SevenNet-0+D3(BJ) (machine-learned potential) predicts that SeSn2Te3Zn2 (P3m1) has an atomic volume of 33.2 A^3/atom.
PET-OMat-S (machine-learned potential) predicts that AsCoCu (F-43m) has an atomic volume of 14.2 A^3/atom.